DFT results

Sc$_{8}$AlInN$_{10}$ (P2/m), +4.5% (001) biaxial strain
functional: LDA
longest distance from In to its first shell of neighbours: 2.307 Å
strain normal to the (001) plane: -2.216 %

YSc$_{2}$In$_{3}$N$_{6}$ (Cm), +1.2% (001) biaxial strain
functional: PBE
longest distance from In to its first shell of neighbours: 2.433 Å
strain normal to the (001) plane: -1.104 %

Pt$_{3}$In$_{3}$Sn$_{2}$ (Pmm2)
functional: PBE
remark: doubtful: the k-mesh, or the interpolation on it, may be too coarse
longest distance from In to its first shell of neighbours: 3.210 Å

InGaCl$_{2}$Br$_{2}$ (C2/m), -1% (100) biaxial strain
functional: rev-vdW-DF2
longest distance from In to its first shell of neighbours: 3.755 Å
strain normal to the (100) plane: 1.032 %

InGaPAs (Pm), +3% biaxial strain in the (100) plane
functional: PBEsol
longest distance from In to its first shell of neighbours: 2.661 Å
strain normal to the (100) plane: -1.573 %

Mg$_{3}$In$_{3}$Si$_{2}$ (Pm), -2.4% (001) biaxial strain
functional: PBE
longest distance from In to its first shell of neighbours: 3.616 Å
strain normal to the (001) plane: 2.349 %

AuAg$_{9}$In$_{2}$ (Cmmm), at 3 GPa
functional: r2SCAN
longest distance from In to its first shell of neighbours: 2.971 Å
change in volume: -2.757 %

In$_{3}$GaP$_{3}$As (Pmm2)
functional: PBEsol
longest distance from In to its first shell of neighbours: 2.604 Å

In$_{4}$GaAlAs$_{6}$ (Cm), at 3 GPa
functional: r2SCAN
longest distance from In to its first shell of neighbours: 2.598 Å
change in volume: -4.226 %

InCu$_{7}$O$_{4}$ (C2/m), uniaxial strain ∥ [001]: +0.5%
functional: PBE
longest distance from In to its first shell of neighbours: 2.545 Å
mean transverse strain: -0.234 %

In2GaSb3 (Pm), +3% uniaxial strain along [001]
functional: PBE
longest distance from In to its first shell of neighbours: 2.925 Å
mean transverse strain: -0.581 %

indium pyrosilicate (C2/m), +0.75% (100) biaxial strain
functional: PBE
longest distance from In to its first shell of neighbours: 2.284 Å
strain normal to the (100) plane: -0.649 %

InGa$_{6}$AlN$_{8}$ (Pm), -0.5% (010) biaxial strain
functional: PBEsol
longest distance from In to its first shell of neighbours: 2.132 Å
strain normal to the (010) plane: 0.344 %

YSc$_{2}$InN$_{4}$ (Pmm2)
functional: r2SCAN
longest distance from In to its first shell of neighbours: 2.419 Å

ordered In$_{0.6}$Al$_{0.4}$As (Cm), -0.75% (001) biaxial strain
functional: r2SCAN
longest distance from In to its first shell of neighbours: 2.651 Å
strain normal to the (001) plane: 0.649 %

In$_{2}$GaAl$_{4}$P$_{7}$ (Imm2)
functional: PBE
longest distance from In to its first shell of neighbours: 2.564 Å